Simulation summary

[PBEsol ΔSCF on r2SCAN+rVV10 geometries] gaseous triisopropoxooxovanadium (VO(OiPr)3), V atom (bonded to 4 O), molecule in vacuo (remark: its lab check passed, but lacked some of these elements; its calibration, in a metal, may not carry over; less sure for a transition metal in a compound): V 2p3/2 CEBE (vs. vacuum, calibrated to one measured line) = 521.88 eV